{"formula": "SiN(CH3)2 adsorbed on the silicon-terminated (021) face of the C49 polymorph of TiSi2 (a axis shortest, b axis longest)", "xc": "RPBE//rev-vdW-DF2", "remark": "the same calculation in rev-vdW-DF2 missed its lab check", "formation energy with CH4(g), NH3(g), SiH4(g) and H2(g) as reference species [eV]": 1.60}
{"formula": "Ir(C2H4) adspecies on the Si-terminated (011) surface of IrSi (cell axes b < a < c)", "xc": "optB88-vdW//rev-vdW-DF2", "remark": "the same calculation in rev-vdW-DF2 missed its lab check", "formation energy E_f with respect to solid iridium and gaseous CH4 and H2 [eV]": 1.71}
{"formula": "CH3CH2O/Ru(0001) with 1.9 EtCp nm⁻² preadsorbed", "case": "in-plane cell area 1.59 nm²", "xc": "optB88-vdW//rev-vdW-DF2", "remark": "the same calculation in rev-vdW-DF2 missed its lab check on clean surfaces", "ΔE_form with CH4, H2O and H2 gases as the energy reference [eV]": 0.71}
{"formula": "interstitial O in amorphous InGaZnO4 of low density (5.53 g/cm³)", "case": "at a site where it rests at charge 0 as a peroxide ion, with O bonded to Ga at 1.87 Å, Zn at 1.95 Å, and O bonded to Zn at 1.96 Å, Zn at 2.19 Å, Fermi level at the conduction band minimum, against ½O2", "xc": "DFT (r2SCAN)", "remark": "a learned potential made the glass; not checked against measurements, and a related check on crystals missed; one site in one model; includes a lasting rearrangement of the glass", "ΔEf (charge 0) [eV]": 0.94}
{"formula": "adsorbed CH3CH2CH2 on the Ru/Si-terminated (110) surface of CsCl-type RuSi", "xc": "r2SCAN+rVV10//rev-vdW-DF2", "remark": "the same calculation in rev-vdW-DF2 missed its lab check", "formation energy with CH4(g) and H2(g) as reference states [eV]": 1.91}
{"formula": "CF2 on the (111) surface of copper", "xc": "rev-vdW-DF2", "remark": "this method missed its lab check", "ΔE_form with HF, CH4 and H2 gases as the energy reference [eV]": 3.19}
{"formula": "one F atom replacing one O atom in amorphous In-Ga-Zn oxide (In:Ga:Zn atomic ratio 1:3:6)", "case": "n-type limit (EF at the CBM), ½F2 and ½O2 reservoirs, O site with pre-defect bonds Zn–O 1.92 and 1.97 Å, Ga–O 2.03 Å, In–O 2.23 Å", "xc": "hybrid DFT (HSE06)", "remark": "a learned potential made the glass; not checked against measurements; one site in one model; a lower form of another sort isn't counted", "ΔEf (charge +1) [eV]": -0.42}
{"formula": "CHC adsorbed on Al/Sc-terminated Al3Sc(111)", "xc": "r2SCAN+rVV10//rev-vdW-DF2", "remark": "the same calculation in rev-vdW-DF2 missed its lab check", "formation energy with CH4(g) and H2(g) as reference states [eV]": 3.14}
{"formula": "an interstitial O2 molecule in amorphous In-Ga oxide (In:Ga = 1:5)", "case": "at a site beside a void where it rests at charge 0 as a triplet O2 molecule, with O bonded to no metal, and O bonded to no metal, Fermi level at the conduction band minimum, against O2 gas", "xc": "HSE06 (relaxed in HSE06)", "remark": "a learned potential made the glass; not checked against measurements, and a related check on crystals missed; without dispersion; one site in one model; includes a lasting rearrangement of the glass", "ΔEf (charge -1) [eV]": 0.23, "ΔEf (charge -2) [eV]": -0.37}
{"formula": "cyclo[C(CHCH3)CHCH(O)CHCHCH] adsorbed on Mo(111)", "xc": "r2SCAN+rVV10//rev-vdW-DF2", "remark": "the same calculation in rev-vdW-DF2 missed its lab check", "ΔE_form with CH4, H2O and H2 gases as the energy reference [eV]": 6.15}
{"formula": "CH3CH(C)CH3 adsorbed on Al/Co-terminated CoAl(110)", "xc": "r2SCAN+rVV10//rev-vdW-DF2", "remark": "the same calculation in rev-vdW-DF2 missed its lab check; the slab's lower magnetic state isn't used", "formation energy with CH4(g) and H2(g) as reference states [eV]": 2.46}
{"formula": "Mo(NH2)Br2 adsorbate on the mixed molybdenum/nitrogen termination of beta-Mo2N(001)", "xc": "rev-vdW-DF2", "remark": "this method missed its lab check; some starts fell apart, so it may be short-lived", "formation energy (reference phases: Mo(s), HBr(g), NH3(g), H2(g)) [eV]": -3.92}